Calculated properties

1. GeSbSe3 (space group R-3, #148), -0.5% axial strain in the [1-100] direction: r²SCAN+D3(BJ) mean transverse strain 0.159 %
2. ordered Sc0.5Al0.5N (space group R3m, #160), +3% axial strain in the [0001] direction: DFT-PBEsol mean transverse strain -0.693 %
3. titanium(II) selenide (TiSe) (space group P63/mmc, #194), -1% axial strain in the [0001] direction: DFT-PBEsol mean transverse strain 0.370 %
4. MgZnO2 (space group R-3m), +0.8% uniaxial strain along [0001]: DFT-r2SCAN mean transverse strain -0.182 %
5. ordered ZnS0.4Se0.2Te0.4 (space group R3m, #160), +1.5% axial strain in the [1-100] direction: DFT-HSE06 mean transverse strain -0.405 %
6. hexagonal-diamond germanium, -1% axial strain in the [1-100] direction: DFT-r2SCAN mean transverse strain 0.165 %
7. Y6BiO12 (space group R-3), -1.6% uniaxial strain along [0001]: DFT-r2SCAN mean transverse strain 0.426 %
8. Pd4Ni (space group I4/mmm, #139), -1% axial strain in the [110] direction: DFT-PBEsol mean transverse strain 0.406 %